First-principles data

When NaAg3ZrS4 (space group No. 215) is calculated with PBEsol, the volume is 24.3 Å³ per atom.
When Cd3HgTe4 (space group P3m1) is calculated with r2SCAN, the volume is 35.3 Å³ per atom.
We ran PBEsol on Ba2AuS2Cl (space group No. 12) (remark: doubtful: the cells may differ in a second way, such as a distortion that only some of them made, so their differences needn't come from the stated change) and found that its volume is 32.6 Å³ per atom.
We ran MACE-MPA-0+D3(BJ) (machine-learned potential) on Sr2CuGaO3S (space group No. 129) and found that its volume is 14.7 Å³ per atom.
When Mg2TaN3 (space group No. 12) is calculated with optPBE-vdW, the volume is 10.6 Å³ per atom.
When PtCoMn4 (space group No. 11) is calculated with HSE06 (remark: doubtful), the volume is 15.5 Å³ per atom.
We ran PBEsol on Ti4Pd3Pt (space group No. 42) and found that its volume is 15.1 Å³ per atom.
We ran PBEsol on Ca2PtO4 (space group No. 55) and found that its volume is 12.4 Å³ per atom.
When Ag3SbO4 (space group P-43n) is calculated with MACE-MPA-0 (machine-learned potential), the volume is 16.0 Å³ per atom.
We ran PBEsol on ZnVO3 (space group No. 63) and found that its volume is 13.8 Å³ per atom.
We ran LDA+SOC on Ba2IrZn6 (space group P-3m1) and found that its volume is 20.1 Å³ per atom.
When IrCu3Al6 (space group P3m1) is calculated with PBEsol, the volume is 14.9 Å³ per atom.
We ran PBEsol on K4Ta3BiO12 (space group Im-3m) and found that its volume is 13.1 Å³ per atom.
We ran PBEsol on Ti4Co3NiSi4 (space group No. 6) and found that its volume is 12.7 Å³ per atom.
We ran r2SCAN on La2Co2B3C (space group No. 1) and found that its volume is 14.6 Å³ per atom.
When SrPb3Sb2O (space group No. 44) is calculated with TM, the volume is 28.0 Å³ per atom.